CaMgNbN3 (space group #5); DD-r2SCANH; computed band gap Eg 2.47 eV